First-principles data

compound, symmetry, system, method, third-order anharmonic force in classically sampled thermal configurations as a percent of the harmonic force, percentage contribution of four-phonon processes to the scattering of heat-carrying phonons, percent of lattice heat conduction due to interband phonon tunneling
fergusonite gadolinium niobate, -, at a temperature of 300 K, r2SCAN, 14, 8, 8
Mg2CdTeSe2, Cmc21, at 300 K, r2SCAN+rVV10, 23, 15, 2
ZrRhCa2O6, P2_1/c, at a temperature of 600 K, r2SCAN, 22, 13, 22
Ga2Cu2TeS3, C2, at a temperature of 600 K, r2SCAN, 30, 21, 5
SbBO3, P21/c, at 600 K, r2SCAN+rVV10, 19, 30, 43
Cu2BS3, Cc, at a temperature of 600 K, r2SCAN, 26, 16, 6
MgCuLaSe3, P2_1/m, at a temperature of 300 K, r2SCAN, 21, 7, 10
Cu2Ti, Cmcm, at a temperature of 600 K, r2SCAN, 22, 18, 8
PrBi2O4Br, P4/mmm, at 600 K, r2SCAN, 22, 20, 11
AgSiF5, C2/c, at a temperature of 300 K, r2SCAN, 15, 21, 25
MnCr2Se6, C2/m, at 300 K, r2SCAN+rVV10, 19, 6, 2
Ag3Sm2CsTe5, Cmcm, at a temperature of 300 K, r2SCAN+rVV10, 24, 12, 23
Ac2SrH4S2, I4/mmm, at a temperature of 300 K, r2SCAN, 17, 6, 2
GaIrRuZr, F-43m, at a temperature of 300 K, r2SCAN, 11, 8, 1
ZrMn3Ba4O12, R-3m, at a temperature of 600 K, r2SCAN+U, 20, 13, 19
Mo2GdCsO8, P2/c, at a temperature of 600 K, r2SCAN, 20, 23, 52
MgZnSe2, P-4m2, at 600 K, r2SCAN+rVV10, 29, 29, 2
LuCuS2, P3m1, at 600 K, r2SCAN, 30, 24, 6
IrHoGe2, Immm, at a temperature of 300 K, r2SCAN, 18, 9, 2
Gd3NbO7, P-1, at 300 K, r2SCAN, 14, 16, 27
molybdenum tribromide, P6_3/mcm, at a temperature of 300 K, r2SCAN+U+rVV10, 19, 26, 1
Al2AsP, I-42d, at a temperature of 600 K, r2SCAN, 22, 12, 1
LaBiO2Te, I4mm, at 300 K, r2SCAN, 18, 18, 11
BaMnP2O8, P-3, at a temperature of 300 K, r2SCAN+U, 14, 11, 6
Y2Te4O11, C2/c, at a temperature of 300 K, r2SCAN, 15, 9, 18
brannerite-type manganese metavanadate, -, at a temperature of 300 K, r2SCAN+U, 15, 10, 12
magnesium orthostannate, P4_122, at a temperature of 600 K, r2SCAN, 21, 5, 9
ScRbO2, R-3m, at a temperature of 600 K, r2SCAN, 22, 17, 8
In5CuTe8, P-42m, at a temperature of 600 K, r2SCAN+rVV10, 29, 22, 11
chromium niobate, I4_1md, at a temperature of 300 K, r2SCAN+U, 14, 10, 6
barium hexaselenohypodiphosphate, P2_1/c, at a temperature of 600 K, r2SCAN+rVV10, 24, 14, 28
Sr3US6, R-3c, at 600 K, r2SCAN+rVV10, 24, 11, 28